Calculated properties

Within r2SCAN, Mn3BN (Cmcm) is found to have a maximum atomic magnetic moment μ_max of 2.83 Bohr magnetons, a spontaneous magnetization of 0.00 T, an abs(P(E_F)) of 0.0 % and a magnetic energy difference ΔE = E_other − E_FM (lowest-energy other order) of -21 meV per magnetic atom. CeSbN (P4/nmm) was studied in r2SCAN, where its minimum over directions of the r2SCAN phonon-limited resistivity ρ at room temperature equals 13.23 micro-ohm cm, its resistivity anisotropy ρ_max/ρ_min (r2SCAN) equals 34.17, its r2SCAN electron-phonon resistivity at 77 K in the Ziman approximation equals 3.55 micro-ohm cm, its temperature coefficient of the phonon-limited resistivity at room temperature in r2SCAN equals 0.36 % per K, its Drude mean free time of electrons at room temperature from the r2SCAN functional equals 14.0 fs and its r2SCAN plasma frequency equals 4.23 eV. LiBH4 (Cc) (wavelength: 1064) was studied in crystal optics for second-harmonic generation (r²SCAN+rVV10's bands, shifted to HSE06's gap), where its Δn(1064 nm) equals 0.016 and its minimum phase-matchable second-harmonic wavelength λ_SH equals 548 nm. Within an independent-particle absorption spectrum (r²SCAN, shifted to HSE06's gap), OsAl2 (I4/mmm) (gap: HSE06, wavelength: 589, thickness: 500) is found to have a calculated absorption onset relative to the band gap of 1.12 eV, a variation of the optical absorption onset with polarisation of 0.04 eV, an α(589 nm) of 0.93 per μm, a photovoltaic efficiency limit for an absorber thickness of 500 nm of 7.4 %, a RI at 589 nm of 4.26 and a Δn(589 nm) of 0.178. CsVN2 (Fd-3m) was studied in r2SCAN, where its hole effective mass in the heaviest direction equals 0.32 m0, its energy separation between the highest and second-highest valence bands at the VBM k-point equals 1.62 eV, its smallest vertical gap to the next band up among states near the conduction band edge equals 0.00 eV, its minimum splitting between the top two valence bands near the VBM equals 0.00 eV, its magnitude of the exchange splitting of the conduction band edge equals 0.00 eV and its splitting between the spin-up and spin-down valence band maxima equals 0.00 eV. Measurements on SnI2 (C2/m) find a formation enthalpy of -143.5 kJ/mol (298 K). SnI2 (Pnma) was studied in r²SCAN+rVV10, where its ΔE_f equals -0.5 eV/atom. Nb7Bi (Im-3m) was studied in r2SCAN, where its total magnetic moment per atom equals 0.0 Bohr magnetons per atom. Within r²SCAN+rVV10, NaInAl2Te4 (I422) is found to have a lowest optical phonon frequency at Γ of 30 1/cm, a max. Gamma-point phonon frequency (incl. LO/TO splitting) of 341 1/cm and a mean wavenumber of the polar vibrational modes of 36 1/cm. Within PBEsol, Pd2CuIn (P4/mmm) is found to have a total magnetic moment per atom of 0.0 Bohr magnetons per atom. Within r2SCAN, Cs2ZrSCl4 (P4/mmm) is found to have an ε_∞ of 3.22, a minimum optical vibrational frequency of -52 1/cm, a max. Gamma-point phonon frequency (incl. LO/TO splitting) of 405 1/cm, a greatest of the three principal refractive indices of 2.07 and a maximum principal-axis Born charge Z* for Zr of 9.67 e. La2InBi4 (P-4m2) was studied in r²SCAN+rVV10, where its theoretical density equals 8.91 g cm⁻³, its energy above the lowest-energy combination of other phases equals 9 meV per atom, its cohesion energy equals 3.79 eV/atom and its electronic DOS g(E_F) equals 0.26 per eV per atom. CuGaCl4 (P-42c) was studied in HSE06, where its calculated bandgap equals 3.6 eV. Li2PtCd (F-43m) was studied in r2SCAN, where its bandwidth of hyperbolic dispersion equals 0.00 eV, its chroma C* equals 9, its lightness in CIE L*a*b* colour space equals 85, its a* equals 5, its b* (yellowness/blueness) equals 8 and its lowest plasma energy ħω_p over all polarisations equals 6.16 eV. Within r²SCAN+rVV10, Cs2S (P63/mmc) is found to have a calculated bandgap of 2.7 eV. Ti2NH (P3m1) was studied in r2SCAN, where its theoretical density equals 4.78 g cm⁻³, its energy above the lowest-energy combination of other phases equals -52 meV per atom, its cohesion energy equals 5.43 eV/atom and its electronic DOS g(E_F) equals 0.25 per eV per atom. Within r²SCAN+rVV10, for the best-conducting or the mean polarisation, Na4BaTe2 (R-3m) (remark: above a zero of ε1 at 0.19 eV that is too damped to count) is found to have a lowest plasmon energy ħω_p (highest-conductivity or averaged polarization) of 1.53 eV.